DFT results

- reaction IrCp(CO)2(g) + 5 NH3(g) → Ir(s) + 5 HCN(g) + 2 CO(g) + 15/2 H2(g): r²SCAN+rVV10//rev-vdW-DF2 (remark: this method missed its lab check, putting depositions too far uphill) electronic reaction energy 12.45 eV, reaction free energy with each gas at 1 bar (200 °C) 5.11 eV, reaction free energy with each gas at 1 bar (300 °C) 3.97 eV, reaction free energy with each gas at 1 bar (400 °C) 2.80 eV
- gaseous Ga(OH2)⁻, triplet, in loosely held pieces, anion of: aquagallium: ωB97X-D3(BJ) zero-point energy 0.595 eV
- Mo_W in a-Ni55W45, mean value over the sites sampled: r2SCAN (remark: not checked against measurements; a learned potential made the glass; only 1 site gave a value; sites were chosen for an easy hop of the host's atom) binding energy to a neighbouring W vacancy (positive if they attract) 0.02 eV, barrier to hop into a neighbouring W vacancy 0.93 eV
- wurtzite ZnO doped with 16.7% Mg on the cation sites, (0001) layer biaxially strained by -2%, one Zn40Mg8O48 quasirandom cell, no configurational averaging: r2SCAN (remark: not checked against measurements) longitudinal sound speed along c at open circuit 7.08 km/s
- H-terminated GaN(000-1), reaction Ga(CH3)3(g) + H* → Ga(CH3)2* + CH4(g) (exchange with a surface group; the molecule's C atom bonds to the surface group's H atom, and the rest of the molecule stays on the surface) at a surface N atom, H-covered to 0.75 monolayer, 1.05 nm² periodic surface cell: HSE06-D3(BJ)//r²SCAN+rVV10 (remark: not checked against measurements) adsorption energy before reaction (negative if bound) -1.94 eV, reaction energy (from the separated reactants to the separated products) -1.09 eV, reaction energy (from the separated reactants to the adsorbed products, before desorption) -1.29 eV, desorption energy of the gaseous product 0.20 eV
- (22-47) twin interface in TaN (WC type): RPBE (remark: not checked against measurements; a lower structure may exist) grain boundary energy 2.539 J/m²
- clean (0001) surface of ruthenium in comparison with amorphous HfO2 bearing 6.7 OH per square nanometer, initial uptake of tetrakis(tert-butoxo)hafnium with no inhibitor, precursor pressure of 10 Pa: transition-state theory on r²SCAN+rVV10 (no better than guessing on published processes) (remark: this method missed its lab check on sticking probabilities; first steps on ideal surfaces, not a film's selectivity; one patch of a glass that a learned potential made; this approach missed its lab check on selectivity; uptake on Ru(0001) may be too high) log10 of the uptake rate on Ru(0001) over that on HfO2 (150 °C) 0.0, log10 of the uptake rate on Ru(0001) over that on HfO2 (250 °C) 0.0, log10 of the uptake rate on Ru(0001) over that on HfO2 (350 °C) 0.0
- gaseous Ga(NiPr2)3: PBE0-D3(BJ) dipole moment 0.12 D, HOMO energy -5.58 eV, theoretical HOMO-LUMO gap 5.35 eV, zero-point energy 1535.8 kJ/mol, standard entropy at 298 K 779 J/(mol K), harmonic wavenumber of the strongest infrared band 1230 cm-1
- elementary step CH3C(C)C(CH)O* + * → CH3C(C)CO* + CH* on Ru(0001): harmonic transition-state theory on r²SCAN+rVV10//rev-vdW-DF2 (remark: the same calculation in rev-vdW-DF2 missed its lab check on barriers) log10 of the forward rate constant in s⁻¹ (200 °C) 8.2, log10 of the forward rate constant in s⁻¹ (300 °C) 9.1, log10 of the forward rate constant in s⁻¹ (400 °C) 9.7, log10 of the backward rate constant in s⁻¹ (300 °C, per site at unit coverages) 2.6
- H2O adsorbed on H-terminated Si(110), with one H on each top Si atom, undissociated, 0.80 molecules/nm²: CCSD(T)-corrected RPA+rSE//r²SCAN+rVV10 (remark: not checked against measurements) adsorption energy (negative if bound) -0.11 eV
- a-TiO2 with a surface OH coverage of 4.1 per nm², reaction O-H* + Ti(NMe2)4 → O-Ti(NMe2)3* + HNMe2 (Ti(NMe2)4 = tetrakis(dimethylamido)titanium) at a full inhibitor layer of butanethiol (bound by BuSH + OH* → C4H9S* + H2O; 2.7 per nm²), 1.46 nm² slab cell, gas phase at 10 Pa: transition-state theory on rev-vdW-DF2//r²SCAN+rVV10 (remark: not checked against measurements; a lower path may exist; a surface atom is drawn up, over an unknown barrier; from a constrained structure, not a true saddle; one patch of a glass that a learned potential made; the top may be a constrained point on the way into the layer; with estimated vibrations) log10 of the rate constant of the reaction from the adsorbed state in s⁻¹ (250 °C) 4.4
- the gas-phase reaction AlH2(CH2CHCH2) → AlH(CH2CHCH2) + H: CCSD(T)//PBE0-D3(BJ) (remark: not checked against measurements) reaction enthalpy at 298 K 342.1 kJ/mol
- [NbO(C2H6O7P2)(OH)(H2O)2] (solvent: water), octahedral, singlet, ligand bound by 2 phosphoryl O, protonated at alcohol O and phosphoryl O ×2; ligand, in any protonation state: 1-hydroxyethane-1,1-diphosphonate: ωB97M-V/SMD//B3LYP-D4 with 12 explicit outer waters (remark: a species often fell apart among outer waters) total intrinsic atomic orbital charge on the outer waters 0.23 e
- m-phase HfO2(010) film between TiN(001) contacts, O atom (bonded to 1 Hf at 1.94 Å, 1 Ti at 2.00 Å and 1 Y at 2.10 Å; bonded to the added Y; 1.9 Å into the monoclinic HfO2(010) from the electrode's outer plane) at Y on Hf's site (2.8 Å into the monoclinic HfO2(010) from the electrode's outer plane) in a stack: r²SCAN ΔSCF (remark: atoms' shifts narrowly missed their lab check; one small model of the interface; the stack has a lower, rebuilt form; the shift's zero is unsure by a few tenths of an eV) core-level O 1s binding-energy shift (relative to the mean line 3 to 5.5 Å from the metal in the monoclinic HfO2(010) without the defect) -0.90 eV
- Zr4Al3 [P6/mmm]: r2SCAN (remark: not checked against measurements) squared Drude plasma energy (along a) 10.9 eV², squared Drude plasma energy (along c) 24.8 eV²
- gas-phase dissociation Hf(NH2)(NMe2)2 → Hf(NH2)(NMe2) + NMe2: PBE0-D3(BJ)//ωB97X-D3(BJ) (remark: not checked against measurements) bond dissociation energy at 0 K 3.81 eV
- cyclo[CCCHCHCH] adsorbed on Ni/Si-terminated NiSi(111) precovered with 13.0 Si per nm², A = 1.16 nm²: RPBE//rev-vdW-DF2 (remark: the same calculation in rev-vdW-DF2 missed its lab check on clean surfaces; an adsorbed state may be short-lived) change in adsorption energy from the clean surface (positive if weaker) 0.25 eV
- the gas-phase ion-pair formation e⁻ + ReOF5 → ReOF4⁺ + F⁻ + e⁻: ωB97M-V//ωB97X-D3(BJ) (remark: not checked against measurements) thermochemical threshold energy at 0 K 9.90 eV
- amorphous ternary oxide containing indium and gallium in a mole ratio of 3 to 1, O atom (bonded to 1 In and 2 Ga; 3.28 Å from the defect) at interstitial H (charge -1; as a hydroxyl; nearest metals In at 2.6 Å, In at 2.6 Å, In at 2.7 Å, Ga at 2.8 Å and Ga at 2.9 Å): r2SCAN (remark: not checked against measurements; a learned potential made the glass; it may ionize in a larger cell; metals trap two of the electrons, and in HSE06 such forms are almost never as stable as charge +1; without the cell's charged background, about 0.2 eV higher per unit of positive charge; with the core hole its sign may differ) initial-state O 1s binding-energy shift (relative to its element's mean in the defect-free film) 0.18 eV, initial-state O 1s binding-energy shift (relative to the same atom without the defect) -0.18 eV
- monoclinic HfO2 [P2_1/c], B replacing Hf (B_Hf), charge 0, spin 1/2, about C1 symmetry, nucleus: O with 3 Hf at 2.05 to 2.10 Å, 2.83 Å from the atom with the most spin: PBEsol on HSE06 geometries isotropic ¹⁷O hyperfine coupling a -4.28 MHz, axial ¹⁷O hyperfine coupling b (A∥ = a + 2b) -4.15 MHz, quadrupole coupling eQVzz/h of ¹⁷O 0.93 MHz, net spin on the atom (in its Voronoi cell) 0.024 electrons
- hydroxylated monoclinic ZrO2(-111), with 4.5 bridging OH per nm², Hf atom (in C7H12HfNO; bonded to O, N and 5 C, and to 2 O of the surface) of the adsorbed product of the step O-Hf(C5H5)(NMe2)2* + H2O → O-Hf(C5H5)(NMe2)(OH)* + HNMe2 (earlier: HfCp(NMe2)3 binds at O-H and loses NMe2 as HNMe2), coverage 0.75 per nm²: r²SCAN on r²SCAN+rVV10 geometries (remark: the product may have lower forms) Bader charge of Hf (ground state) 2.40 e, Bader charge of Hf (with the core hole, counting its charge) 2.41 e, adsorbate's gain of Bader electrons with the core hole (which overstates the charge transfer) 0.38
- Σ3 (331)/(5 5 11)[1-10] asymmetric tilt grain boundary in fcc Al: r2SCAN shortest Al-Al distance 2.71 Å
- gas-phase dissociative electron attachment e⁻ + WCp(CO) → WCp⁻ + CO: r²SCAN-D4//ωB97X-D3(BJ) (remark: not checked against measurements; a ground state's spin is unsure) thermochemical threshold energy at 0 K 1.91 eV
- NaAuSn [Pnma], r2SCAN structure, axes b < a < c: HSE06 product ρλ of resistivity and mean free path (constant mean free path, along a) 38.5 ×10⁻¹⁶ Ω m², product ρλ of resistivity and mean free path (constant mean free path, along b) 20.1 ×10⁻¹⁶ Ω m², product ρλ of resistivity and mean free path (constant mean free path, along c) 23.2 ×10⁻¹⁶ Ω m², product ρλ of resistivity and mean free path (constant mean free path, from the conductivity's mean over directions) 25.2 ×10⁻¹⁶ Ω m²